Calculated properties

PBEsol gives BaSe3 (space group #113) (+3% [100] uniaxial strain, lateral dimensions fixed) an average nearest-neighbor distance of 2.637 angstrom, a shortest center-to-vertex distance in the Ba coordination polyhedron of 3.334 angstrom and a d_max from Ba to its first coordination shell of 4.134 angstrom.

PBEsol gives a sheet of MoSSe (+2% uniaxial strain in its plane, at right angles to a shortest lattice vector) an average nearest-neighbor distance of 2.435 angstrom, a thickness between the outermost atoms of 3.206 angstrom, a shortest center-to-vertex distance in the S coordination polyhedron of 2.398 angstrom, a d_max from S to its first coordination shell of 2.413 angstrom and a transverse in-plane strain ε_trans of -0.415 %.

PBE predicts that zincblende BP ((001) biaxial strain, ε_∥ = +2.25%, ε_⊥ = 0) has an average nearest-neighbor distance of 1.999 angstrom, a shortest center-to-vertex distance in the B coordination polyhedron of 1.999 angstrom and a d_max from B to its first coordination shell of 1.999 angstrom.

PBE predicts that a freestanding sheet of TiSnS2Se2 has an average nearest-neighbor distance of 2.523 angstrom, a thickness between the outermost atoms of 3.198 angstrom, an a-axis length of 3.565 angstrom, a b-axis lattice constant of 6.462 angstrom and a Ti-site bond length averaged over the 6 nearest neighbours of 2.547 angstrom.

PBE predicts that TaRuCo2 (space group #123) (+3% shear deformation between [001] and [110]) has an average nearest-neighbor distance of 2.609 angstrom, a shortest center-to-vertex distance in the Co coordination polyhedron of 2.609 angstrom and a d_max from Co to its first coordination shell of 2.665 angstrom.

r2SCAN gives GeSi3 (space group Pmc21) (+6.75% shear strain between [001] and [100]) an average nearest-neighbor distance of 2.350 angstrom, a shortest center-to-vertex distance in the Ge coordination polyhedron of 2.375 angstrom and a d_max from Ge to its first coordination shell of 2.413 angstrom.

PBEsol predicts that Mg2ZnPb2 (space group #13) (with the lattice vectors of Mg2ZnSn2) has an average nearest-neighbor distance of 2.743 angstrom and a Pb-site bond length averaged over the 9 nearest neighbours of 3.145 angstrom.

PBEsol predicts that Hf2ZrSiO8 (space group #38) (with the lattice vectors of Hf2ZrTiO8) has an average nearest-neighbor distance of 1.939 angstrom and a Si-site bond length averaged over the 4 nearest neighbours of 1.849 angstrom.

PBE predicts that Pt6InBi (space group #123) (+1.5% [001] uniaxial strain, lateral dimensions fixed) has an average nearest-neighbor distance of 2.879 angstrom, a shortest center-to-vertex distance in the Bi coordination polyhedron of 2.901 angstrom and a d_max from Bi to its first coordination shell of 2.982 angstrom.

PBEsol gives Fe3Co6InAl2 (space group #71) ((001) biaxial strain, ε_∥ = -3.6%, ε_⊥ = 0) an average nearest-neighbor distance of 2.366 angstrom, a shortest center-to-vertex distance in the In coordination polyhedron of 2.442 angstrom and a d_max from In to its first coordination shell of 2.804 angstrom.

PBEsol predicts that ZnTe (space group #63) has an average nearest-neighbor distance of 2.839 angstrom, an a-axis length of 3.998 angstrom, a b-axis lattice constant of 6.937 angstrom, a c-axis lattice parameter of 6.605 angstrom and a Zn-site bond length averaged over the 8 nearest neighbours of 2.955 angstrom.

PBE+D3(BJ) predicts that ordered TiS1.5Se0.5 (space group #156) (with the lattice vectors of Zr2S3Se) has an average nearest-neighbor distance of 2.497 angstrom and a Ti-site bond length averaged over the 6 nearest neighbours of 2.511 angstrom.